With r2SCAN+rVV10, we obtain for one Ar atom in vitreous LaAlO3 (at one cell's lowest site, centred 2.52 Å from the nearest atom of the undisturbed glass, closest contact Ar to O 2.73 Å, at rest) (remark: a learned potential made the glass) a highest harmonic frequency from the guest-only partial Hessian of 210 cm-1, a harmonic wavenumber ν̃ of the 2nd highest guest mode in a rigid glass matrix of 140 cm-1 and a 3rd largest harmonic wavenumber of the guest species with the host immobilized of 140 cm-1.
Calculations on a C atom (in C4H9O; bonded to 3 H and C; one of 3 alike) of reacted Hf(OtBu)4 (split into C12H27HfO3 (on O) and C4H9O (on Mo)) on Mo(110), with half a layer of O in threefold hollows (2×1) (coverage 0.55 per nm²) with RPBE ΔSCF on r2SCAN+rVV10 geometries (remark: not checked against measurements; other products may be lower) yield a core-level C 1s binding-energy shift (relative to C bonded to 3 H and C in gaseous Hf(OtBu)4, after adding the adsorbate-free surface's work function) of -0.75 eV.
Calculations on interstitial H at the (10-12) twin boundary in WC-type TaN (one solute atom per 0.69 nm²) with PBEsol (remark: not checked against measurements) yield a minimum segregation energy over all sites, referenced to an interstitial site in bulk TaN (negative = attractive) of -1.33 eV.
Calculations on bond cleavage in Al(CH3)2Cl* yielding Al(CH3)Cl* and CH3* on the Al-terminated θ-CuAl2(001) facet with a pre-existing Cl adlayer of 8.2 atoms per nm² (1.46 nm² cell) with harmonic transition-state theory on RPBE//rev-vdW-DF2 (remark: the surface itself rearranges; the layer rearranges into a higher form than its reference, and a lower one may exist; only an estimate, as no saddle converged; may be too fast, as any rise to the separated fragments isn't counted; the reactant is unbound in this method, so this means little) yield a log₁₀ of the forward rate constant kf (s⁻¹) at 200 °C of -25.3, a log₁₀ of the forward rate constant kf (s⁻¹) at 300 °C of -19.2 and a log₁₀ of the forward rate constant kf (s⁻¹) at 400 °C of -15.0.
With PBEsol, we obtain for wurtzite AlN alloyed with Mg and Ge at 16.7% and 16.7% of the cation sites, respectively (stress-free, one quasi-random Al32Mg8Ge8N48 cell, uniform polarization reversal through the layered hexagonal structure) (remark: the same calculation in r2SCAN+rVV10 missed its lab check; real films switch at far lower fields) a forward intrinsic coercive field (maximum-slope estimate from the switching path) of 28.8 MV/cm and an ideal coercive field from the steepest point of the switching energy profile, backward of 28.5 MV/cm.
Calculations on the formation of HfF* and HF* from HfF2* and H* on the silicon-terminated HfSi(210) surface (indexed with b < c < a) with RPBE//rev-vdW-DF2 yield an E_act vs. separately adsorbed reactants of 2.26 eV.
With r2SCAN, we obtain for a free-standing 0.93 nm diameter [010] nanowire of Ru2Si in Pnma (21 atoms per repeat, as Ru14Si7) a bond deficit of the ideal cut normalised to the bulk bond count (r_cut = 2.94 Å) of 28 % and a share of atoms with fewer nearest neighbours than in the bulk (ideal cut) of 76 %.
With HSE06 on r2SCAN geometries, we obtain for an O atom (bonded to 1 In and 3 Zn; 3.93 Å from the defect) at an O vacancy with one H 3.6 Å away (charge -1; as H on metal; the missing O was bonded to 2 In and 1 Zn; the metals nearest to the vacant site are In at 1.6 Å, In at 2.1 Å, In at 2.2 Å, Zn at 2.6 Å and Zn at 3.1 Å) in a-InGaZnO (In:Ga:Zn = 3:1:1) (remark: such values missed their lab check; a learned potential made the glass; it may ionize in a larger cell; metals trap two of the electrons, and in HSE06 such forms are almost never as stable as charge +1; the sign means little, as η is near 1) a C_Q(¹⁷O) of -2.54 MHz.
Calculations on an O atom (bonded to 4 In; 3.85 Å from the defect) at interstitial H (charge -1; as a hydroxyl; nearest metals Zn at 2.2 Å, In at 2.4 Å, In at 2.5 Å, In at 2.7 Å and In at 3.1 Å) in a-InZnO (In:Zn = 5:1) with LAK on r2SCAN geometries (remark: such values missed their lab check; a learned potential made the glass; the structure isn't a minimum in HSE06; it may ionize in a larger cell; metals trap two of the electrons, and in HSE06 such forms are almost never as stable as charge +1; includes a lasting rearrangement of the glass) yield a C_Q(¹⁷O) of -2.63 MHz.
With HSE06, we obtain for the (La_Zr–Y_Hf) defect complex in ordered Hf0.5Zr0.5O2 in #7 (polar orthorhombic phase, Hf and Zr in alternate (001) planes, charge -1, spin 1/2, about C1 symmetry, nucleus: Hf with 7 O at 2.01 to 2.34 Å, 2.06 Å from the atom with the most spin) (remark: this charge is never the stable one; the isotropic part lacks core polarization) an isotropic hyperfine coupling constant of ¹⁷⁷Hf of -25.0 MHz and a dipolar ¹⁷⁷Hf hyperfine coupling constant T (A∥ = a_iso + 2T) of -1.04 MHz.
With HSE06, we obtain for the Co_Ga defect in monoclinic Ga2O3 (on the Ga site with 6 O neighbours at a mean 2.00 Å, net spin 1 μB at charge +1 and 0 μB at charge 0) (remark: the spin is unsure; such energies were too low in their lab check) a vertical emission energy for radiative electron capture at charge state +1 of 2.55 eV and a vertical excitation energy from the defect level to the CBM, initial charge state 0 of 3.94 eV.
With PBEsol on r2SCAN+rVV10 geometries, we obtain for a freestanding (101)-oriented tetragonal ZrO2 (P42/nmc) thin film with a thickness of 6 cation layers (indexed on a 3.6 × 3.6 × 5.2 Å cell, bare, doped with 1 Be for Zr and 1 O vacancy per 45 Å² cell, dopants in the second cation layer) (remark: the same calculation in r2SCAN+rVV10 missed its lab check; the doped film is only metastable; the doped film is only metastable with the dopants in the middle) an E_seg of Be from mid-film, negative = favorable of -0.943 eV per Be.